- Cu6 Ni1 (C2/m, #12): MEAM (force field) volume 11.7 Å³ per atom